Simulation summary

tetragonal Bi2FeScO6 (bismuth iron scandium oxide) (P4/mmm, tetragonal) / MACE-MPA-0 (machine-learned potential) / G_VRH: 76.27 GPa / aggregate Young's modulus Y (VRH): 195.3 GPa / elastic stiffness coefficient c11: 254.8 GPa / elastic stiffness coefficient c12: 94.84 GPa / elastic stiffness coefficient c13: 94.99 GPa / elastic stiffness coefficient c33: 252.2 GPa
orthorhombic TiGe3 (titanium germanide) (Cmcm, orthorhombic) / MACE-MPA-0 (machine-learned potential) / G_VRH: 65.00 GPa / aggregate Young's modulus Y (VRH): 161.9 GPa / Poisson's ratio (Voigt–Reuss–Hill average): 0.245 / speed of sound (longitudinal, polycrystalline): 5.410 km/s / polycrystalline transverse sound velocity: 3.143 km/s / Debye temperature ΘD from the average sound velocity: 405.7 K
rhombohedral Na4ZnP2 (sodium zinc phosphide) (R-3m, rhombohedral) / PET-MAD-S 1.6+D3(BJ) (machine-learned potential) / G_VRH: 12.85 GPa / aggregate Young's modulus Y (VRH): 33.35 GPa / elastic stiffness coefficient c11: 53.91 GPa / elastic stiffness coefficient c12: 11.32 GPa / elastic stiffness coefficient c13: 11.90 GPa / elastic stiffness coefficient c33: 71.15 GPa
Hf4MnGa (P4/mcc) / SevenNet-0 (machine-learned potential) / G_VRH: 24.04 GPa / aggregate Young's modulus Y (VRH): 67.47 GPa / elastic stiffness coefficient c11: 140.0 GPa / elastic stiffness coefficient c12: 100.1 GPa / elastic stiffness coefficient c13: 100.0 GPa / elastic stiffness coefficient c33: 172.2 GPa
tetragonal Sr2CaPBi (P4/mmm, tetragonal) / SOGGA / G_VRH: 25.14 GPa / aggregate Young's modulus Y (VRH): 61.03 GPa / elastic stiffness coefficient c11: 92.86 GPa / elastic stiffness coefficient c12: 4.63 GPa / elastic stiffness coefficient c13: 7.12 GPa / elastic stiffness coefficient c33: 96.19 GPa
HfS2 (Pca21) / DFT-r2SCAN / G_VRH: 51.20 GPa / aggregate Young's modulus Y (VRH): 131.9 GPa / Poisson's ratio (Voigt–Reuss–Hill average): 0.288 / speed of sound (longitudinal, polycrystalline): 5.012 km/s / polycrystalline transverse sound velocity: 2.736 km/s
hexagonal MoPt7 intermetallic (P-6m2, hexagonal) / EAM (force field) / G_VRH: 53.80 GPa / aggregate Young's modulus Y (VRH): 150.6 GPa / elastic stiffness coefficient c11: 360.4 GPa / elastic stiffness coefficient c12: 234.1 GPa / elastic stiffness coefficient c13: 183.2 GPa / elastic stiffness coefficient c33: 336.9 GPa
orthorhombic BaPdNiAl5 intermetallic (Imm2, orthorhombic) / PET-OMat-S (machine-learned potential) / G_VRH: 40.75 GPa / aggregate Young's modulus Y (VRH): 101.3 GPa / Poisson's ratio (Voigt–Reuss–Hill average): 0.243 / speed of sound (longitudinal, polycrystalline): 5.067 km/s / polycrystalline transverse sound velocity: 2.953 km/s / Debye temperature ΘD from the average sound velocity: 362.8 K
tetragonal Ta8Ni3Pt intermetallic (I4/m, tetragonal) / PET-OMat-S (machine-learned potential) / G_VRH: 78.74 GPa / aggregate Young's modulus Y (VRH): 210.2 GPa / largest normal-mode wavenumber at the simulation cell's Brillouin-zone center: 349.4 1/cm / total energy with respect to the P422-ordered phase: 6.273 meV per atom / Poisson's ratio (Voigt–Reuss–Hill average): 0.335 / speed of sound (longitudinal, polycrystalline): 4.517 km/s
trigonal TlNiAlF6 (thallium nickel aluminum fluoride) (P312, trigonal) / DFT-r2SCAN / G_VRH: 18.20 GPa / aggregate Young's modulus Y (VRH): 48.59 GPa / elastic stiffness coefficient c11: 94.68 GPa / elastic stiffness coefficient c12: 47.96 GPa / elastic stiffness coefficient c13: 30.17 GPa / elastic stiffness coefficient c33: 57.24 GPa
tetragonal AgAlZrTe4 (silver aluminum zirconium telluride) (I-4, tetragonal) / MACE-MPA-0 (machine-learned potential) / G_VRH: 5.62 GPa / aggregate Young's modulus Y (VRH): 14.62 GPa / elastic stiffness coefficient c11: 16.06 GPa / elastic stiffness coefficient c12: 6.02 GPa / elastic stiffness coefficient c13: 12.66 GPa / elastic stiffness coefficient c33: 26.38 GPa
monoclinic ordered Sn0.5Si2.5N4 (Pm, monoclinic) / PET-OMat-S (machine-learned potential) / G_VRH: 88.00 GPa / aggregate Young's modulus Y (VRH): 226.2 GPa / Poisson's ratio (Voigt–Reuss–Hill average): 0.285 / Vickers hardness HV from an empirical formula: 13.29 GPa / speed of sound (longitudinal, polycrystalline): 8.762 km/s / polycrystalline transverse sound velocity: 4.803 km/s